Ag3 Au4 Cd1 In1 [Cm] by DFT (PBEsol) => B0 129 GPa
Cd4MnS4Se [I-4], (100) surface, 18.3 Å film by HISS => ionization energy 6.52 eV
Ir1 La1 Mg1 Si2(100) [I-4m2], 6.2 Å slab by DFT (PBEsol) => specific surface energy 1.57 J m-2
InAlSe3, As substituting for Se (next to 3 Al) in a sheet, 2.78% As by DFT (PBEsol) (remark: doubtful) => work function φ 6.19 eV
Ag1 Cu1 La1(100) [C2/m], 8.1 Å slab by r2SCAN meta-GGA => specific surface energy 1.17 J m-2
ordered PbS0.6Se0.2Te0.2 [Imm2] by GAM (remark: doubtful) => conduction-band effective mass 0.18 m_0
Mg2C [Fm-3m], Mn substituting for Mg, 1 in 32 by DFT-LDA (remark: doubtful: it includes the strain energy of another functional's geometry) => substitution energy E_sub 1.62 eV
Cu2 Pd5 Ti1 [I4/mmm] by EAM (force field) (remark: without LO-TO splitting) => maximum zone-center phonon frequency (no LO-TO splitting) 253 cm-1